Formula; System; Method; Remark; Result
β-Si3N4(0001) surface terminated with 6.0 OH nm⁻² and 6.0 NH nm⁻²; bis(acetylacetonato)dicarbonylruthenium adsorbed, 1.50 nm² cell, gas at 10 Pa; transition-state theory on HSE06-D3(BJ)//r2SCAN+rVV10; "not checked against measurements; the slab has a lower form"; log10 of the equilibrium fractional coverage by the intact molecule, ignoring reactions (250 °C) -7.4
amorphous SiO2 with 4.1 OH per nm²; "MoO2Cl2 adsorbed on a full inhibitor layer of acetylacetone (enol) (bound by Hacac → C5H7O2* + H*; 0.7 per nm²), 1.45 nm² cell, gas at 10 Pa"; transition-state theory on optB88-vdW//r2SCAN+rVV10; "not checked against measurements; one patch of a glass that a learned potential made; the slab has a lower form; with estimated vibrations"; log10 of the equilibrium fractional coverage by the intact molecule, ignoring reactions (400 °C) -5.5
bare W(110); "H2O adsorbed on a full inhibitor layer of hexafluoroacetylacetone (enol) (bound by Hhfac → C5HO2F6* + ½ H2; 2.0 per nm²), 1.48 nm² cell, gas at 10 Pa"; transition-state theory on optB88-vdW//r2SCAN+rVV10; r2SCAN+rVV10 missed its lab check on layers' densities and losses; log10 of the equilibrium fractional coverage by the intact molecule, ignoring reactions (250 °C) -2.5